First-principles data

At the r²SCAN level, a Li3AuS2(011) slab (Ibam, No. 72) (a half-occupied layer of Li termination above S) shows a mean E_surf of 0.58 J/m2 and a mean direction-averaged surface stress (tensile positive) of 0.0 N/m.